1. rhombohedral Sn2ZrCu2Ca [R3m]: GGA-PBE a 4.479 Å, lattice constant c 22.59 Å, density ρ 6.294 g/cm3, average nearest-neighbour interatomic distance 2.700 Å, shortest interatomic distance 2.652 Å
2. tetragonal Al4CuTi [I4/mmm], Ge incorporated on the Al sublattice, 6.25% Ge doping: GGA-PBEsol a 6.295 Å, lattice constant c 5.499 Å, mean dopant–neighbour distance over the 6 closest atoms 2.655 Å, volume change per atom -0.728 %
3. monoclinic Sn2GeSi5 [Cm]: GGA-PBEsol a 8.072 Å, b lattice parameter 8.131 Å, lattice constant c 5.738 Å, cell angle beta (conventional cell) 90.22 deg
4. ZrZn2Al [P4/mmm], Cd substituting for Al, 25% Cd: GGA-PBEsol a 4.049 Å, lattice constant c 4.041 Å, mean dopant–neighbour distance over the 12 closest atoms 2.894 Å, volume change per atom 2.078 %
5. rhombohedral GaTlZnO4 [R3m], F incorporated on the O sublattice (next to 1 Ga), on 1 of 16 sublattice sites: GGA-PBE a 3.447 Å, lattice constant c 26.59 Å, mean nearest-neighbor distance d_NN of the dopant site 2.042 Å, volume change per atom 1.872 %
6. rhombohedral InScN2 [R-3m]: GGA-PBE a 3.286 Å, lattice constant c 15.77 Å
7. trigonal B2NSb [P3m1]: GGA-PBE a 3.224 Å, lattice constant c 5.408 Å, density ρ 5.368 g/cm3, average nearest-neighbour interatomic distance 1.793 Å, mean nearest-neighbour (NN) distance of antimony for a coordination number of 4 2.195 Å
8. monoclinic Cd3MgS4 [P21/m]: GGA-PBEsol a 6.561 Å, b lattice parameter 3.788 Å, lattice constant c 12.55 Å
9. cubic nickel diphosphide: GGA-PBEsol a 5.396 Å, density ρ 5.100 g/cm3, average nearest-neighbour interatomic distance 2.211 Å, shortest interatomic distance 2.191 Å; vs observed: a = 5.471 Å (pyrite, single crystal), density 4.7 g/cm³ (pyrite)
10. hexagonal AlNb4TiC2 [P-6m2]: GGA-PBEsol a 3.072 Å, lattice constant c 14.22 Å, density ρ 6.722 g/cm3, average nearest-neighbour interatomic distance 2.353 Å, shortest interatomic distance 2.165 Å
11. monoclinic AlSc2N3 [P21/m]: r²SCAN a 4.433 Å, b lattice parameter 4.410 Å, lattice constant c 6.829 Å
12. rhombohedral Zn2Cd2Be3Te7 [R3m]: GGA-PBEsol a 4.222 Å, lattice constant c 73.59 Å